Calculated properties

r²SCAN+rVV10 predicts that 5-atom Zn cluster on the Cu(100) surface (energetically preferred flat adsorption geometry) has a shortest Zn-Zn distance within the cluster of 2.54 Å, a shortest distance to a surface Cu atom of 2.43 Å, a net Bader charge on the cluster of 0.57 e, a net Hirshfeld spin moment on the cluster of 0.0 μB and an adhesion energy against the free cluster frozen in this shape (positive if bound) of 8.77 eV.